First-principles data

When double perovskite Ba2HoSbO6 is calculated with DFT (r2SCAN), the lowest energy change on exchanging the positions of two dissimilar atoms is 3.08 eV.
When Ca2Mn2As2O (space group C2/m) is calculated with DFT (r2SCAN), the lowest energy change on exchanging the positions of two dissimilar atoms is 2.24 eV.
When ZrNiSn half-Heusler (elements: metals) is calculated with DFT (r2SCAN) (remark: another defect is cheaper), the lowest energy change on exchanging the positions of two dissimilar atoms is 5.26 eV.
We ran DFT (r2SCAN) on half-Heusler TiPtSn and found that its lowest energy change on exchanging the positions of two dissimilar atoms is 2.86 eV.
When LiNiVO4 (space group P4322) (elements: metals) is calculated with r²SCAN+U, the lowest energy change on exchanging the positions of two dissimilar atoms is 0.10 eV.
We ran DFT (r2SCAN) on OsSbTe (space group P2_1/c) and found that its lowest energy change on exchanging the positions of two dissimilar atoms is 0.05 eV.
When Cu2GaBSe4 (space group I-4) is calculated with DFT (r2SCAN), the lowest energy change on exchanging the positions of two dissimilar atoms is 0.40 eV.
When mitrofanovite Pt3Te4 is calculated with r²SCAN+rVV10, the lowest energy change on exchanging the positions of two dissimilar atoms is 2.60 eV.
We ran r²SCAN+rVV10 on LiTi3S6 (space group P-3m1) and found that its lowest energy change on exchanging the positions of two dissimilar atoms is 1.60 eV.
When Sc3FeSi3 (scandium iron silicide) (space group C2/m) (elements: metals) is calculated with DFT (r2SCAN), the lowest energy change on exchanging the positions of two dissimilar atoms is 2.16 eV.
We ran r²SCAN+rVV10 on ScIn3S6 (scandium indium sulfide) (space group R3) and found that its lowest energy change on exchanging the positions of two dissimilar atoms is -0.10 eV.
We ran r²SCAN+rVV10 on Sc2BiTe (scandium bismuth telluride) (space group P6_3/mmc) (elements: metals) and found that its lowest energy change on exchanging the positions of two dissimilar atoms is 0.02 eV.
When chalcopyrite BeSiAs2 is calculated with DFT (r2SCAN), the lowest energy change on exchanging the positions of two dissimilar atoms is 0.99 eV.
When Zr2Fe3Si (zirconium iron silicide) (space group P6_3/mmc) is calculated with DFT (r2SCAN), the lowest energy change on exchanging the positions of two dissimilar atoms is 0.84 eV.
We ran DFT (r2SCAN) on Ba3Pd2Sn2 (space group Pbcm) and found that its lowest energy change on exchanging the positions of two dissimilar atoms is 0.83 eV.
We ran DFT (r2SCAN) on Sr2LaBiO6 (space group P21/c) and found that its lowest energy change on exchanging the positions of two dissimilar atoms is 0.23 eV.
We ran DFT (r2SCAN) on ScCuGa5 (space group P4/mmm) and found that its lowest energy change on exchanging the positions of two dissimilar atoms is 0.87 eV.
We ran DFT (r2SCAN) on W2MnB2 (space group P4/mbm) and found that its lowest energy change on exchanging the positions of two dissimilar atoms is 1.34 eV.
When the Co-Sn compound Co8Sn (space group I4/mmm) is calculated with DFT (r2SCAN), the lowest energy change on exchanging the positions of two dissimilar atoms is 0.48 eV.
When Mn4FeSi3 (manganese iron silicide) (space group P-31m) is calculated with DFT (r2SCAN), the lowest energy change on exchanging the positions of two dissimilar atoms is 0.16 eV.
When Fe2AlSi (iron aluminum silicide) (space group Pm-3m) is calculated with DFT (r2SCAN), the lowest energy change on exchanging the positions of two dissimilar atoms is 0.06 eV.
We ran DFT (r2SCAN) on the Mn-Co-Al compound MnCo5Al4 (space group R-3m) (elements: metals) and found that its lowest energy change on exchanging the positions of two dissimilar atoms is 0.14 eV.
When BaLaAgSe3 (barium lanthanum silver selenide) (space group Cmcm) is calculated with r²SCAN+rVV10, the lowest energy change on exchanging the positions of two dissimilar atoms is 1.18 eV.
When O′3-type Na3Co2SbO6 is calculated with r²SCAN+U, the lowest energy change on exchanging the positions of two dissimilar atoms is 1.26 eV.